{"formula": "sodium orthostannate (2-21)", "sg": "P-1", "case": "outermost layer NaO (out of Na4SnO4), subsurface Na3SnO3 (out of Na4SnO4) and Na4SnO4, from the bulk band edges", "xc": "DFT (r2SCAN)", "electron affinity [eV]": 2.29}
{"formula": "ScVP", "sg": "P4/nmm", "case": "(100) surface, ending in ScVP over ScVP", "xc": "DFT (r2SCAN)", "tensile surface stress averaged over directions [N/m]": 2.1}